α-cristobalite SiO2(101) with 4.9 single silanols per nm², band of the O-H stretch of weakly hydrogen-bonded OH bonded to Hf and Si (one mode per cell) at the reacting site after the step Si-O-H* + HfCl4 → Si-O-HfCl3* + HCl (earlier: SiCl4 binds at O-H and loses Cl as HCl, then H2O replaces the grafted group's Cl with OH, releasing HCl (three times)), 1.6 nm² cell by PBEsol (remark: not checked against measurements; the product may have lower forms) → I<sub>IR</sub> per cell (E ⊥ surface) 5.5 km/mol